Calculated properties

Compound & Case & Functional & Spin population on Mo \\
\hline
[MoOCl$_2$(OH)$_2$(H$_2$O)]- in aqueous media & spin-1/2, in a distorted octahedral environment & ωB97M-V/SMD//B3LYP-D4 with no outer waters & 0.98 \\